Simulation summary

Within HSE06, rhombohedral Al10Ca3Mg3Te20 in R3 is found to have a calculated E_gap of 2.2 eV.
Within r2SCAN+rVV10, monoclinic CoSiTe in P21/c is found to have a mean atomic volume of 17 Å3/atom.
Within r2SCAN, triclinic BiHf7O16 in P1 is found to have a mean atomic volume of 11 Å3/atom.
The (110) surface of HfGe7Se16 in P-4 was studied in r2SCAN+rVV10, where its surface formation energy equals 0.5 J m-2.
orthorhombic AlFeK2O4 in Pca21 was studied in r2SCAN+U, where its incompressibility equals 65 GPa.
monoclinic MgMoNaO6Y in Pc was studied in r2SCAN, where its magnetization M equals 0.0 μB per atom.
Tm3Ru in Pnma was studied in r2SCAN (remark: 4f levels left out), where its calculated E_gap equals 0.0 eV.
a (001)-oriented orthorhombic Li4Se4Ti surface in Pnma was studied in r2SCAN+rVV10, where its surface formation energy equals 0.4 J m-2.
Within r2SCAN, the (100) surface of Sr29La2O32 in I4/mmm is found to have a surface formation energy of 0.6 J m-2.
Within HSE06, cubic Al4Fe4Nb3Ru4Ta in P-43m is found to have a calculated band gap in the presence of spin-orbit coupling of 0.76 eV.
BaB4N5H in P21/c was studied in r2SCAN, where its elongation of the equilibrium crystal shape equals 3.42, its flatness of the minimum-surface-energy crystal shape equals 1.25, its proportion of the equilibrium particle surface occupied by the dominant facet type equals 35 %, its Wulff-averaged surface energy equals 0.64 J m-2 and its energy of formation of a 5 nm nanocrystal equals -1.113 eV atom⁻¹.
Within r2SCAN, orthorhombic Al3CsIr6Pt2Sc7Te2 in Pmmm is found to have a ΔH_f of -1.2 eV atom⁻¹.